Calculated properties

At the PBEsol (partly with r2SCAN force constants) + T-matrix and Boltzmann transport level, a nickel interstitial defect in zinc-blende BN (N_defect = 1E+20 cm-3, zero defect charge) (remark: the same calculation in r2SCAN missed its lab check; rough, as a distortion around the defect is nearly unstable) shows a phonon thermal conductivity degradation (T = 300 K) of 77 % and an extra thermal resistivity at T = 300 K of 3.8 m K/kW.
According to PBEsol (partly with r2SCAN force constants) + T-matrix and Boltzmann transport, substitutional boron in diamond cubic Si (charge -1, defect conc. 1E20 cm-3, w/o free-carrier scattering) (remark: the same calculation in r2SCAN missed its lab check on dopants that give free carriers) has a phonon thermal conductivity degradation (T = 300 K) of 19 % and an extra thermal resistivity at T = 300 K of 1.8 m K/kW.
According to HSE06 (partly with r2SCAN force constants) + T-matrix and Boltzmann transport, Bi on In's site in zinc-blende InP in F-43m (neutral, 1e20 defects/cm³) (remark: the same calculation in r2SCAN missed its lab check; from a small supercell, whose images affect the defect strongly) has a phonon thermal conductivity degradation (T = 300 K) of 70 % and an extra thermal resistivity at T = 300 K of 32 m K/kW.
At the r2SCAN + T-matrix and Boltzmann transport level, W on Si's site in 3C-SiC in F-43m (charge +2, no free-carrier scattering, 1e20 defects/cm³) (remark: this method missed its lab check on dopants that give free carriers; the defect's scattering is probably a little low) shows a phonon thermal conductivity degradation (T = 300 K) of 69 % and an extra thermal resistivity at T = 300 K of 4.4 m K/kW.
At the HSE06 (partly with r2SCAN force constants) + T-matrix and Boltzmann transport level, chromium replacing boron in zinc-blende BP (defect conc. 1E20/cm³, zero charge, 3 unpaired e⁻) (remark: the same calculation in r2SCAN missed its lab check; leaves out scattering by the defect's spin or reorientation; rough, as its electronic state depends on the k-points; rough, as an atom is too loosely held to be harmonic) shows a phonon thermal conductivity degradation (T = 300 K) of 84 % and an extra thermal resistivity at T = 300 K of 9.7 m K/kW.
At the HSE06 (partly with r2SCAN force constants) + T-matrix and Boltzmann transport level, an iron interstitial defect in alpha-Ga2O3 (charge state +2, 4 unpaired electrons, free-carrier scattering neglected, defect concentration 1 × 10²⁰ cm⁻³, directionally averaged) (remark: the same calculation in r2SCAN missed its lab check on dopants that give free carriers; the defect's scattering is probably a little low; leaves out scattering by the defect's spin or reorientation) shows a phonon thermal conductivity degradation (T = 300 K) of 22 % and an extra thermal resistivity at T = 300 K of 19 m K/kW.
According to PBEsol (partly with r2SCAN force constants) + T-matrix and Boltzmann transport, beryllium replacing gallium in GaInZnO4 in #160 (ordered host, defect charge -1, defect density 1E20/cm³, carrier scattering of phonons omitted, direction-averaged) (remark: the same calculation in r2SCAN missed its lab check on dopants that give free carriers; the defect's scattering is probably a little low; the real, disordered material conducts heat much less well; probably a little high, from the phonon mesh) has a phonon thermal conductivity degradation (T = 300 K) of 15 % and an extra thermal resistivity at T = 300 K of 7.5 m K/kW.
At the PBEsol (partly with r2SCAN force constants) + T-matrix and Boltzmann transport level, a zinc interstitial defect in cubic AlAs (charge +2, defect conc. 1E20 cm-3, w/o free-carrier scattering) (remark: the same calculation in r2SCAN missed its lab check on dopants that give free carriers; the defect's scattering is probably a little low) shows a phonon thermal conductivity degradation (T = 300 K) of 54 % and an extra thermal resistivity at T = 300 K of 16 m K/kW.
At the PBEsol (partly with r2SCAN force constants) + T-matrix and Boltzmann transport level, an iron interstitial defect in zinc-blende GeSi in #216 (ordered structure, neutral charge state, 2 unpaired electrons, defect concentration 1×10²⁰ cm⁻³) (remark: the same calculation in r2SCAN missed its lab check; leaves out scattering by the defect's spin or reorientation; from a small supercell, whose images affect the defect strongly; the real, disordered material conducts heat much less well) shows a phonon thermal conductivity degradation (T = 300 K) of 41 % and an extra thermal resistivity at T = 300 K of 6.3 m K/kW.
At the PBEsol (partly with r2SCAN force constants) + T-matrix and Boltzmann transport level, substitutional tellurium in diamond (C) (q = -1, S = 1/2, Te relaxed off-site, no electron-phonon scattering, defect density 1e20 cm⁻³) (remark: the same calculation in r2SCAN missed its lab check on dopants that give free carriers; leaves out scattering by the defect's spin or reorientation; from a small supercell, whose images affect the defect strongly) shows a phonon thermal conductivity degradation (T = 300 K) of 86 % and an extra thermal resistivity at T = 300 K of 2.7 m K/kW.
At the PBEsol (partly with r2SCAN force constants) + T-matrix and Boltzmann transport level, substitutional copper in diamond-cubic Ge (charge -3, defect conc. 1E20 cm-3, w/o free-carrier scattering) (remark: the same calculation in r2SCAN missed its lab check on dopants that give free carriers; from a small supercell, whose images affect the defect strongly; the host's gap nearly or wholly closes in this functional; sensitive to a small gap between the defect's levels) shows a phonon thermal conductivity degradation (T = 300 K) of 36 % and an extra thermal resistivity at T = 300 K of 12 m K/kW.
At the r2SCAN + T-matrix and Boltzmann transport level, Mg on Ga's site in zinc-blende GaSb in F-43m (charge -1, no free-carrier scattering, 1e20 defects/cm³) (remark: this method missed its lab check on dopants that give free carriers; the defect's scattering is probably a little low) shows a phonon thermal conductivity degradation (T = 300 K) of 38 % and an extra thermal resistivity at T = 300 K of 17 m K/kW.